Computed values

HSEsol run on Fe2Co2Al7 (C2/m), Pt at the Fe position, 1 of 6 replaced (remark: doubtful: the run may have ended in a false, metastable or unconverged electronic or spin state) finished: density of states within about 0.4 eV of the Fermi energy = 0.181 states/eV per atom, spin polarization P close to the Fermi level = 8.65 %, net spin magnetisation per cell = 13.01 μ_B, largest single-site spin moment (m_max) = 2.374 μ_B
DFT (r2SCAN) run on Fe4Pt3Ni9 (Cmmm), neutral Fe vacancy (next to 8 Ni and 4 Pt), 32-atom cell finished: density of states within about 0.4 eV of the Fermi energy = 0.552 states/eV per atom, spin polarization P close to the Fermi level = -52.23 %, net spin magnetisation per cell = 38.45 μ_B, largest single-site spin moment (m_max) = 3.364 μ_B
DFT (r2SCAN) run on MgScPd6 (P4/mmm) finished: density of states within about 0.4 eV of the Fermi energy = 0.774 states/eV per atom
SCAN+rVV10 run on Sr2Rh4Sn3Sb (P-4m2) finished: density of states within about 0.4 eV of the Fermi energy = 0.534 states/eV per atom
hybrid DFT (HSE06) run on MgLa4Zn (P4/mmm) finished: density of states within about 0.4 eV of the Fermi energy = 0.979 states/eV per atom
DFT (PBEsol) run on RaWF6 (R-3m) (remark: doubtful: it relaxed to a cell whose proportions differ from the given one's by over 8%) finished: density of states within about 0.4 eV of the Fermi energy = 1.048 states/eV per atom
DFT (r2SCAN) run on Li2NbF6 (C2/m) (remark: doubtful: the average over energy may be far from the value at the Fermi level itself, and can even change the other way) finished: density of states within about 0.4 eV of the Fermi energy = 0.875 states/eV per atom
AM05 run on CuCr2O4 (I4_1/amd), Ag at the Cu position, 1 of 4 replaced finished: density of states within about 0.4 eV of the Fermi energy = 0.531 states/eV per atom, spin polarization P close to the Fermi level = 98.06 %, net spin magnetisation per cell = 20 μ_B, largest single-site spin moment (m_max) = 2.563 μ_B
DFT (PBEsol) run on Sc4PdGa3 (Pmm2), Ta at the Sc position (next to 7 Ga), 1 of 16 replaced finished: density of states within about 0.4 eV of the Fermi energy = 0.780 states/eV per atom
DFT (PBEsol) run on LaPt3Al2 (Cmcm), neutral La-on-Al antisite, 24-atom cell finished: density of states within about 0.4 eV of the Fermi energy = 0.456 states/eV per atom
hybrid DFT (HSE06) run on Mg4NiZn (Fmmm), Sn at the Zn position, 1 of 4 replaced finished: density of states within about 0.4 eV of the Fermi energy = 0.309 states/eV per atom
DFT-LDA run on WAl5 (P6_322) finished: density of states within about 0.4 eV of the Fermi energy = 0.176 states/eV per atom
rev-vdW-DF2 run on Au3Sb2 (Ibam) finished: density of states within about 0.4 eV of the Fermi energy = 0.414 states/eV per atom
DFT (PBEsol) run on TiVO4 (Pmc21), neutral O vacancy (next to 2 Ti and 1 V), 24-atom cell finished: density of states within about 0.4 eV of the Fermi energy = 0.306 states/eV per atom, spin polarization P close to the Fermi level = 50.36 %, net spin magnetisation per cell = 3.96 μ_B, largest single-site spin moment (m_max) = 1.009 μ_B
vdW-DF3-opt2 run on Y8BTe4Se3 (R-3m), I at the Te position (site 1 of 2), 1 of 8 replaced finished: density of states within about 0.4 eV of the Fermi energy = 0.395 states/eV per atom
DFT (PBEsol) run on Ti3Ta2Nb2Ru7 (Pm), neutral Ru vacancy (site 2 of 7), cell size N_atoms = 28 finished: density of states within about 0.4 eV of the Fermi energy = 0.632 states/eV per atom